First-principles data

| crystal | system | theory | remark | electric quadrupole coupling constant C_Q of the O-17 nucleus [MHz] |
|---|---|---|---|---|
| a-InGaZnO4 (cooling rate 3 K/ps) | O atom (bonded to 2 Ga and 1 Zn; 3.92 Å from the defect) at an O vacancy holding one H (charge +1; as H on metal; the missing O was bonded to 2 In and 1 Zn; nearest metals Zn at 2.1 Å, In at 2.1 Å, In at 2.1 Å, Ga at 3.0 Å and Zn at 3.5 Å) | HSE06 on r2SCAN geometries | such values missed their lab check; a learned potential made the glass; the sign means little, as η is near 1 | 4.99 |